Calculated properties

At the transition-state theory on r2SCAN+rVV10 level, the reaction O-H* + MoCl5 → O-MoCl4* + HCl at a full inhibitor layer of ethanol (bound by EtOH + OH* → C2H5O* + H2O; 5.9 per nm²) on amorphous HfO$_{2}$ with 6.7 OH/nm² (in-plane cell area 1.19 nm², pressure of the gas 10 Pa) (remark: not checked against measurements; from a constrained structure, not a true saddle; one patch of a glass that a learned potential made; with estimated vibrations) shows a log10 of the net rate per site in s⁻¹, ignoring competing reactions (250 °C) of -4.2, a log10 of the net rate per site in s⁻¹, ignoring competing reactions (400 °C) of -3.7 and a log10 of the net rate per site in s⁻¹, ignoring competing reactions (550 °C) of -3.4. At the r2SCAN molecular dynamics level, one impact of a neutral 36 eV Ar atom on graphite(0001) (incident along the normal, on a line that passes 0.08 Å from C at the top and 1.36 Å from C at the top, slab at 0 K, depths below the host's highest atom, negative above it) (remark: one trajectory, not a mean) shows a gain in potential energy (at 65.7 fs) of 19.35 eV, a gain in potential energy (at 78.4 fs) of 15.56 eV, a gain in potential energy (at 88 fs) of 13.14 eV, a gain in potential energy (at 97.8 fs) of 15.98 eV and a gain in potential energy (at 139.9 fs) of 12.78 eV. At the optB88-vdW//rev-vdW-DF2 level, the surface reaction NH$_{2}$_ads → NH_ads + H_ads on single-crystal Ru(10$\bar{1}$5) (remark: the same calculation in rev-vdW-DF2 missed its lab check) shows an activation barrier from the adsorbed reactant of 1.24 eV. According to HSE06, Co on Zn's site in wurtzite ZnO (P63mc) (charge +1, spin 2, about Cs symmetry, nucleus: O with 4 Zn at 1.95 to 1.98 Å, 4.96 Å from the atom with the most spin, mean of 3 alike) has a principal ¹⁷O hyperfine value (smallest in size) of -0.11 MHz, a principal ¹⁷O hyperfine value (middle in size) of -0.12 MHz, a principal ¹⁷O hyperfine value (largest in size) of -0.86 MHz and a core-polarization part of the isotropic ¹⁷O hyperfine coupling of 0.14 MHz.